First-principles data

Q: What does HSE06 on r²SCAN+rVV10 geometries give for polar o-Hf0.5Zr0.5O2 with 3.12% of the cations replaced by Zn and 1.56% of the O sites left vacant as compensation (+2% biaxial strain relative to the polar phase's (001) plane, lowest-energy orientation for this phase, one Zr16Hf15ZnO63 SQS cell) (remark: not checked against measurements)?
A: The E_HOMO − E_HOMO(polar Pca2_1 film), anion-aligned is -0.04 eV and the conduction band minimum relative to that of the polar Pca21 film (aligned at the anions) is 0.03 eV.